Ru [Fm-3m], in shear on (111) along [11-2], other stresses relaxed
functional: r²SCAN
remark: not checked against measurements; in r2SCAN an instability sets in before the peak
γ_eng at τ_peak: 21 %

SnO2 [P42/mnm, tetragonal], rutile-type structure, in shear on (010) along [001], other stresses relaxed
functional: RPBE
remark: not checked against measurements; another distortion may set in much earlier
γ_eng at τ_peak: 38.5 %

Ni2Al3 [P-3m1], D513 structure, in shear on (10-11) along [-12-10], other stresses relaxed
functional: PBEsol
remark: not checked against measurements; the indices depend on the axes' setting, which may be turned 180° about c from the usual one
γ_eng at τ_peak: 26.4 %

Si [P63/mmc], hexagonal-diamond structure, in shear on (0001) along [2-1-10], other stresses relaxed
functional: r²SCAN
remark: not checked against measurements
γ_eng at τ_peak: 24.5 %

BN [P63mc, hexagonal], wurtzite structure, in shear on (0001) along [1-100], other stresses relaxed
functional: RPBE
remark: not checked against measurements; in r2SCAN an instability sets in before the peak
γ_eng at τ_peak: 28 %

BP [F-43m, cubic], in shear on (111) along [-1-12], other stresses relaxed
functional: PBEsol
remark: not checked against measurements
γ_eng at τ_peak: 25.6 %

CaO [Fm-3m, cubic], in shear on (001) along [110], other stresses relaxed
functional: PBEsol
remark: not checked against measurements
γ_eng at τ_peak: 28 %

InSb [F-43m], in shear on (111) along [11-2], other stresses relaxed
functional: PBEsol
remark: not checked against measurements
γ_eng at τ_peak: 24.5 %